Computed values

Crystal, Space group, System, Functional, Remark, Result
SrIn4, I4/mmm, r2SCAN structure, r²SCAN + SOC + Boltzmann transport with a constant relaxation time, the same calculation in r2SCAN missed its lab check on Hall coefficients for a constant mean free path; so anisotropic that a polycrystal's value can lie far from the mean, initial slope dρ_H/dB of the ordinary Hall resistivity for B ∥ a at 295 K (negative if electron-like) 2.87 ×10⁻¹⁰ m³/C; weak-field ordinary Hall constant at 295 K for a c-axis field (positive if hole-like) 9.65 ×10⁻¹⁰ m³/C; directional mean of the ordinary Hall coefficient for ω_cτ ≪ 1 at 295 K (R_H < 0 for electrons) 5.13 ×10⁻¹⁰ m³/C
Ti3B4, Immm, "r2SCAN structure, axes a < b < c", LAK + Boltzmann transport with a constant mean free path, the same calculation in r2SCAN missed its lab check; so anisotropic that a polycrystal's value can lie far from the mean, initial slope dρ_H/dB of the ordinary Hall resistivity for B ∥ a at 295 K (negative if electron-like) 3.71 ×10⁻¹⁰ m³/C; ordinary Hall effect (OHE) coefficient in a weak b-axis magnetic field at 295 K (negative for electrons) 0.929 ×10⁻¹⁰ m³/C; weak-field ordinary Hall constant at 295 K for a c-axis field (positive if hole-like) -0.511 ×10⁻¹⁰ m³/C; directional mean of the ordinary Hall coefficient for ω_cτ ≪ 1 at 295 K (R_H < 0 for electrons) 1.38 ×10⁻¹⁰ m³/C
Al6 Re1, #63, r2SCAN-optimized geometry with lattice parameters b < a < c, r²SCAN + Boltzmann transport with a constant relaxation time, this method missed its lab check on Hall coefficients for a constant mean free path; the mean Hall coefficient's sign depends on the scattering that is assumed; so anisotropic that a polycrystal's value can lie far from the mean, initial slope dρ_H/dB of the ordinary Hall resistivity for B ∥ a at 295 K (negative if electron-like) 0.626 ×10⁻¹⁰ m³/C; ordinary Hall effect (OHE) coefficient in a weak b-axis magnetic field at 295 K (negative for electrons) 0.985 ×10⁻¹⁰ m³/C; weak-field ordinary Hall constant at 295 K for a c-axis field (positive if hole-like) 0.561 ×10⁻¹⁰ m³/C; directional mean of the ordinary Hall coefficient for ω_cτ ≪ 1 at 295 K (R_H < 0 for electrons) 0.724 ×10⁻¹⁰ m³/C
Au3Zn, Cmce, "r2SCAN structure, axes c < b < a", PBEsol + Boltzmann transport with a constant mean free path, the same calculation in r2SCAN missed its lab check, initial slope dρ_H/dB of the ordinary Hall resistivity for B ∥ a at 295 K (negative if electron-like) 1.58 ×10⁻¹⁰ m³/C; ordinary Hall effect (OHE) coefficient in a weak b-axis magnetic field at 295 K (negative for electrons) 5.03 ×10⁻¹⁰ m³/C; weak-field ordinary Hall constant at 295 K for a c-axis field (positive if hole-like) 7.11 ×10⁻¹⁰ m³/C; directional mean of the ordinary Hall coefficient for ω_cτ ≪ 1 at 295 K (R_H < 0 for electrons) 4.57 ×10⁻¹⁰ m³/C
Ga2 Ta3, #127, geometry optimized at the r²SCAN level, LAK + Boltzmann transport with a constant relaxation time, the same calculation in r2SCAN missed its lab check on Hall coefficients for a constant mean free path; so anisotropic that a polycrystal's value can lie far from the mean, initial slope dρ_H/dB of the ordinary Hall resistivity for B ∥ a at 295 K (negative if electron-like) 3.44 ×10⁻¹⁰ m³/C; weak-field ordinary Hall constant at 295 K for a c-axis field (positive if hole-like) 0.605 ×10⁻¹⁰ m³/C; directional mean of the ordinary Hall coefficient for ω_cτ ≪ 1 at 295 K (R_H < 0 for electrons) 2.49 ×10⁻¹⁰ m³/C
Mg2Ni3Si Laves phase, -, geometry optimized at the r²SCAN level, HSE06 + Boltzmann transport with a constant relaxation time, the same calculation in r2SCAN missed its lab check on Hall coefficients for a constant mean free path; a component's sign depends on the scattering that is assumed; so anisotropic that a polycrystal's value can lie far from the mean, initial slope dρ_H/dB of the ordinary Hall resistivity for B ∥ a at 295 K (negative if electron-like) -1.44 ×10⁻¹⁰ m³/C; weak-field ordinary Hall constant at 295 K for a c-axis field (positive if hole-like) 0.406 ×10⁻¹⁰ m³/C; directional mean of the ordinary Hall coefficient for ω_cτ ≪ 1 at 295 K (R_H < 0 for electrons) -0.823 ×10⁻¹⁰ m³/C
Al1 Ba1 Ge1, #187, geometry optimized at the r²SCAN level, LAK + Boltzmann transport with a constant mean free path, the same calculation in r2SCAN missed its lab check; the lattice has imaginary phonons at 295 K in one or more functionals; so anisotropic that a polycrystal's value can lie far from the mean, initial slope dρ_H/dB of the ordinary Hall resistivity for B ∥ a at 295 K (negative if electron-like) 3.50 ×10⁻¹⁰ m³/C; weak-field ordinary Hall constant at 295 K for a c-axis field (positive if hole-like) -3.09 ×10⁻¹⁰ m³/C; directional mean of the ordinary Hall coefficient for ω_cτ ≪ 1 at 295 K (R_H < 0 for electrons) 1.30 ×10⁻¹⁰ m³/C
pyrite-type OsO2, -, geometry optimized at the r²SCAN level, LAK + Boltzmann transport with a constant relaxation time, the same calculation in r2SCAN missed its lab check on Hall coefficients for a constant mean free path, low-field Hall coefficient R_0 at T = 295 K 2.20 ×10⁻¹⁰ m³/C
Ba1 Sn1, #63, r2SCAN-optimized geometry with lattice parameters c < a < b, PBEsol + Boltzmann transport with a constant mean free path, the same calculation in r2SCAN missed its lab check; the mean Hall coefficient's sign depends on the scattering that is assumed; so anisotropic that a polycrystal's value can lie far from the mean, initial slope dρ_H/dB of the ordinary Hall resistivity for B ∥ a at 295 K (negative if electron-like) -31.7 ×10⁻¹⁰ m³/C; ordinary Hall effect (OHE) coefficient in a weak b-axis magnetic field at 295 K (negative for electrons) 14.0 ×10⁻¹⁰ m³/C; weak-field ordinary Hall constant at 295 K for a c-axis field (positive if hole-like) -31.2 ×10⁻¹⁰ m³/C; directional mean of the ordinary Hall coefficient for ω_cτ ≪ 1 at 295 K (R_H < 0 for electrons) -16.3 ×10⁻¹⁰ m³/C
L12 NbRu3, -, geometry optimized at the r²SCAN level, PBEsol + Boltzmann transport with a constant mean free path, the same calculation in r2SCAN missed its lab check, low-field Hall coefficient R_0 at T = 295 K 0.790 ×10⁻¹⁰ m³/C
Bi2PdO4, I4cm, r2SCAN structure, PBEsol + Boltzmann transport with a constant relaxation time, "the same calculation in r2SCAN missed its lab check on Hall coefficients for a constant mean free path; it has a gap, or nearly one, in some functional, so may be no metal", initial slope dρ_H/dB of the ordinary Hall resistivity for B ∥ a at 295 K (negative if electron-like) 12.0 ×10⁻¹⁰ m³/C; weak-field ordinary Hall constant at 295 K for a c-axis field (positive if hole-like) -34.6 ×10⁻¹⁰ m³/C; directional mean of the ordinary Hall coefficient for ω_cτ ≪ 1 at 295 K (R_H < 0 for electrons) -3.55 ×10⁻¹⁰ m³/C
michenerite (BiPdTe), -, geometry optimized at the r²SCAN level, HSE06 + Boltzmann transport with a constant mean free path, "the same calculation in r2SCAN missed its lab check; without dispersion, so weakly bound layers or chains may lie too far apart; the mean Hall coefficient's sign depends on the scattering that is assumed", low-field Hall coefficient R_0 at T = 295 K 2.22 ×10⁻¹⁰ m³/C
Nb3Si, I-4, r2SCAN structure, HSE06 + Boltzmann transport with a constant mean free path, the same calculation in r2SCAN missed its lab check; a component's sign depends on the scattering that is assumed, initial slope dρ_H/dB of the ordinary Hall resistivity for B ∥ a at 295 K (negative if electron-like) -5.17 ×10⁻¹⁰ m³/C; weak-field ordinary Hall constant at 295 K for a c-axis field (positive if hole-like) 1.24 ×10⁻¹⁰ m³/C; directional mean of the ordinary Hall coefficient for ω_cτ ≪ 1 at 295 K (R_H < 0 for electrons) -3.03 ×10⁻¹⁰ m³/C
Ag2 Lu1, #139, geometry optimized at the r²SCAN level, HSE06 + Boltzmann transport with a constant mean free path, the same calculation in r2SCAN missed its lab check, initial slope dρ_H/dB of the ordinary Hall resistivity for B ∥ a at 295 K (negative if electron-like) -2.74 ×10⁻¹⁰ m³/C; weak-field ordinary Hall constant at 295 K for a c-axis field (positive if hole-like) 3.23 ×10⁻¹⁰ m³/C; directional mean of the ordinary Hall coefficient for ω_cτ ≪ 1 at 295 K (R_H < 0 for electrons) -0.748 ×10⁻¹⁰ m³/C
A15 Mo3Al, -, geometry optimized at the r²SCAN level, r²SCAN + Boltzmann transport with a constant relaxation time, this method missed its lab check on Hall coefficients for a constant mean free path; the mean Hall coefficient's sign depends on the scattering that is assumed, low-field Hall coefficient R_0 at T = 295 K -0.035 ×10⁻¹⁰ m³/C
Ga3 Nb5, #140, geometry optimized at the r²SCAN level, r²SCAN + SOC + Boltzmann transport with a constant relaxation time, the same calculation in r2SCAN missed its lab check on Hall coefficients for a constant mean free path; a component's sign depends on the scattering that is assumed; may not be converged; so anisotropic that a polycrystal's value can lie far from the mean, initial slope dρ_H/dB of the ordinary Hall resistivity for B ∥ a at 295 K (negative if electron-like) 3.68 ×10⁻¹⁰ m³/C; weak-field ordinary Hall constant at 295 K for a c-axis field (positive if hole-like) 0.623 ×10⁻¹⁰ m³/C; directional mean of the ordinary Hall coefficient for ω_cτ ≪ 1 at 295 K (R_H < 0 for electrons) 2.66 ×10⁻¹⁰ m³/C
Heusler Ni2ZnGe, -, geometry optimized at the r²SCAN level, PBEsol + Boltzmann transport with a constant mean free path, the same calculation in r2SCAN missed its lab check, low-field Hall coefficient R_0 at T = 295 K 0.483 ×10⁻¹⁰ m³/C
YPtSi, Pnma, "r2SCAN structure, axes b < a < c", r²SCAN + Boltzmann transport with a constant mean free path, this method missed its lab check; a component's sign depends on the scattering that is assumed; so anisotropic that a polycrystal's value can lie far from the mean, initial slope dρ_H/dB of the ordinary Hall resistivity for B ∥ a at 295 K (negative if electron-like) 4.77 ×10⁻¹⁰ m³/C; ordinary Hall effect (OHE) coefficient in a weak b-axis magnetic field at 295 K (negative for electrons) -2.00 ×10⁻¹⁰ m³/C; weak-field ordinary Hall constant at 295 K for a c-axis field (positive if hole-like) 3.09 ×10⁻¹⁰ m³/C; directional mean of the ordinary Hall coefficient for ω_cτ ≪ 1 at 295 K (R_H < 0 for electrons) 1.95 ×10⁻¹⁰ m³/C
NbIrSi, Pnma, "r2SCAN structure, axes b < a < c", r²SCAN + Boltzmann transport with a constant mean free path, "this method missed its lab check; a component's sign depends on the scattering that is assumed; the bands' parts of the mean Hall coefficient nearly cancel, so unequal scattering could change even its sign", initial slope dρ_H/dB of the ordinary Hall resistivity for B ∥ a at 295 K (negative if electron-like) 1.51 ×10⁻¹⁰ m³/C; ordinary Hall effect (OHE) coefficient in a weak b-axis magnetic field at 295 K (negative for electrons) 0.278 ×10⁻¹⁰ m³/C; weak-field ordinary Hall constant at 295 K for a c-axis field (positive if hole-like) -11.8 ×10⁻¹⁰ m³/C; directional mean of the ordinary Hall coefficient for ω_cτ ≪ 1 at 295 K (R_H < 0 for electrons) -3.33 ×10⁻¹⁰ m³/C
orthorhombic YPdAl, -, r2SCAN-optimized geometry with lattice parameters b < a < c, r²SCAN + Boltzmann transport with a constant mean free path, "this method missed its lab check; a component's sign depends on the scattering that is assumed; the bands' parts of the mean Hall coefficient nearly cancel, so unequal scattering could change even its sign", initial slope dρ_H/dB of the ordinary Hall resistivity for B ∥ a at 295 K (negative if electron-like) -1.74 ×10⁻¹⁰ m³/C; ordinary Hall effect (OHE) coefficient in a weak b-axis magnetic field at 295 K (negative for electrons) -6.24 ×10⁻¹⁰ m³/C; weak-field ordinary Hall constant at 295 K for a c-axis field (positive if hole-like) 3.32 ×10⁻¹⁰ m³/C; directional mean of the ordinary Hall coefficient for ω_cτ ≪ 1 at 295 K (R_H < 0 for electrons) -1.55 ×10⁻¹⁰ m³/C
Al3 Lu1 Ni2, #191, geometry optimized at the r²SCAN level, r²SCAN + SOC + Boltzmann transport with a constant relaxation time, the same calculation in r2SCAN missed its lab check on Hall coefficients for a constant mean free path; the mean Hall coefficient's sign depends on the scattering that is assumed, initial slope dρ_H/dB of the ordinary Hall resistivity for B ∥ a at 295 K (negative if electron-like) 3.48 ×10⁻¹⁰ m³/C; weak-field ordinary Hall constant at 295 K for a c-axis field (positive if hole-like) -3.93 ×10⁻¹⁰ m³/C; directional mean of the ordinary Hall coefficient for ω_cτ ≪ 1 at 295 K (R_H < 0 for electrons) 1.01 ×10⁻¹⁰ m³/C
B2 Ir3 La1, #191, geometry optimized at the r²SCAN level, HSE06 + Boltzmann transport with a constant relaxation time, the same calculation in r2SCAN missed its lab check on Hall coefficients for a constant mean free path; so anisotropic that a polycrystal's value can lie far from the mean, initial slope dρ_H/dB of the ordinary Hall resistivity for B ∥ a at 295 K (negative if electron-like) 6.86 ×10⁻¹⁰ m³/C; weak-field ordinary Hall constant at 295 K for a c-axis field (positive if hole-like) 4.50 ×10⁻¹⁰ m³/C; directional mean of the ordinary Hall coefficient for ω_cτ ≪ 1 at 295 K (R_H < 0 for electrons) 6.07 ×10⁻¹⁰ m³/C
Hg1 P1 Pd5, #123, geometry optimized at the r²SCAN level, HSE06 + Boltzmann transport with a constant relaxation time, the same calculation in r2SCAN missed its lab check on Hall coefficients for a constant mean free path; the mean Hall coefficient's sign depends on the scattering that is assumed, initial slope dρ_H/dB of the ordinary Hall resistivity for B ∥ a at 295 K (negative if electron-like) 0.685 ×10⁻¹⁰ m³/C; weak-field ordinary Hall constant at 295 K for a c-axis field (positive if hole-like) -1.62 ×10⁻¹⁰ m³/C; directional mean of the ordinary Hall coefficient for ω_cτ ≪ 1 at 295 K (R_H < 0 for electrons) -0.083 ×10⁻¹⁰ m³/C
Y5Si3H, P63/mcm, r2SCAN structure, PBEsol + Boltzmann transport with a constant relaxation time, "the same calculation in r2SCAN missed its lab check on Hall coefficients for a constant mean free path; a lower, magnetic state may exist; the mean Hall coefficient's sign depends on the scattering that is assumed; so anisotropic that a polycrystal's value can lie far from the mean", initial slope dρ_H/dB of the ordinary Hall resistivity for B ∥ a at 295 K (negative if electron-like) -11.6 ×10⁻¹⁰ m³/C; weak-field ordinary Hall constant at 295 K for a c-axis field (positive if hole-like) 22.8 ×10⁻¹⁰ m³/C; directional mean of the ordinary Hall coefficient for ω_cτ ≪ 1 at 295 K (R_H < 0 for electrons) -0.153 ×10⁻¹⁰ m³/C